Calculated properties

Calculations on the gas-phase proton-transfer reaction TaF₄I + HI → TaF₃I₂ + HF with ωB97M-V//ωB97X-D3(BJ) (remark: this method missed its lab check on activation energies; the saddle lies below the separated products) yield a singlet TS enthalpy relative to isolated reactants (T = 298 K) of 37.7 kJ/mol.